Calculated properties

crystal & symmetry & system & theory & remark & result \\
\hline
CdZnOS & Cc & - & HSE & - & maximum zone-centre vibrational frequency of the computational cell 478.2 1/cm; energy of mixing ΔE$_{mix}$ (reference states: Cd$_2$OS and Zn$_2$OS, both in space group I$\bar{4}$2d) -1.080 meV atom⁻¹ \\
MgLa2SiO6 & R-3 & - & HSE & - & theoretical direct band gap 5.616 eV; directionally averaged hole effective mass (harmonic mean) 1.709 m₀ \\
Ga$_3$In$_3$Y$_2$P$_8$ & P3m1 & - & GGA-PBEsol & - & directionally averaged hole effective mass (harmonic mean) 0.278 m₀ \\
hexagonal NbB$_2$ & - & biaxially strained by +0.8% in the (10$\bar{1}$0) plane & HSE & - & density of states N(E) averaged over approximately E$_F$ ± 0.2 eV 0.287 states/eV per atom; ⟨v$_F$⟩ 9.759 10⁵ m/s; energy difference ΔE with respect to the unstrained lattice 2.425 meV atom⁻¹; average in-plane normal stress (+ tensile, − compressive) 5.272 GPa \\
Bi$_2$Sc$_3$Se & Immm & - & HSEsol & - & theoretical bandgap energy 0.00 eV \\
In$_2$C$_3$N$_6$ & C2/m & uniaxially strained by -1.5% along [100] & r2SCAN+D4 & - & theoretical bandgap energy 1.57 eV \\
Ag$_5$Zr & P4/mmm & - & LDA & - & density of states N(E) averaged over approximately E$_F$ ± 0.4 eV 0.468 states/eV per atom \\
ZnHg3Se4 & Amm2 & - & r²SCAN & - & a-axis lattice constant 4.271 Å; b lattice parameter 10.67 Å; c lattice constant 10.24 Å; crystal density 6.994 g/cc; mean distance to the closest neighbouring atom 2.561 Å \\
InAlBa$_2$O$_5$ & Fmm2 & - & GGA-PBEsol & - & theoretical bandgap energy 1.71 eV \\
PdZr$_2$N & R$\bar{3}$m & - & r²SCAN & - & crystal density 7.971 g/cc; mean distance to the closest neighbouring atom 2.422 Å; a-axis lattice constant 3.223 Å; c lattice constant 21.04 Å; mean bond length between the Zr site and its 3 nearest neighbours 2.264 Å \\
YK$_2$O$_6$I & Fm$\bar{3}$m & - & GGA-PBEsol & without LO-TO splitting & highest-frequency Γ mode without LO–TO splitting 780 1/cm \\
V$_2$ZrBaO$_8$ & P$\bar{3}$m1 & - & r²SCAN & - & E$_f$ -3.08 eV per atom \\
CrTi$_2$SiC$_4$ & P3m1, no. 156 & - & HSE & - & V/N 11.8 Å3/atom \\
BaPdCuGa & R3m & - & r²SCAN & - & a-axis lattice constant 4.389 Å; c lattice constant 16.79 Å; crystal density 6.704 g/cc; mean distance to the closest neighbouring atom 2.703 Å; shortest center-to-vertex distance in the Pd coordination polyhedron 2.554 Å; longest Pd bond length in the first coordination shell 2.639 Å \\
NbRuFe4 & F-43m & - & MACE-MPA-0 (machine-learned potential) & - & Voigt–Reuss–Hill shear modulus 71.74 GPa; polycrystalline Young's modulus (Hill) 186.1 GPa; C$_{11}$ 241.0 GPa; C$_{12}$ 108.7 GPa; C$_{44}$ 75.76 GPa; ν$_H$ 0.297 \\
Sn$_3$Mo$_2$Sb & Fmm2 & - & LDA & - & density of states N(E) averaged over approximately E$_F$ ± 0.2 eV 0.525 states/eV per atom \\